[DFT (r2SCAN)] cubic SrTiO3 (Pm-3m), Rh on Sr's site: shortest Rh–O separation, defect charge 0 = 2.12 Å, rhodium displacement from the lattice site in the 0 charge state = 0.94 Å, shortest Rh–O separation, defect charge -1 = 2.07 Å, rhodium displacement from the lattice site in the -1 charge state = 1.61 Å
[DD-RSH-CAM] C-type dysprosium sesquioxide, rhodium substituting for dysprosium, 8a site, CN = 6 (O), d_avg = 2.28 Å: shortest Rh–O separation, defect charge +4 = 1.89 Å, rhodium displacement from the lattice site in the +4 charge state = 0.00 Å, shortest Rh–O separation, defect charge +2 = 1.96 Å, rhodium displacement from the lattice site in the +2 charge state = 0.00 Å, shortest Rh–O separation, defect charge +1 = 2.00 Å, rhodium displacement from the lattice site in the +1 charge state = 0.00 Å
[hybrid DFT (HSE06)] rhombohedral LN (No. 161), rhodium-for-lithium substitution (RhLi) (remark: this charge state isn't settled): shortest Rh–O separation, defect charge +6 = 1.86 Å, rhodium displacement from the lattice site in the +6 charge state = 0.22 Å, shortest Rh–O separation, defect charge +4 = 1.84 Å, rhodium displacement from the lattice site in the +4 charge state = 0.22 Å, shortest Rh–O separation, defect charge +3 = 1.95 Å, rhodium displacement from the lattice site in the +3 charge state = 0.24 Å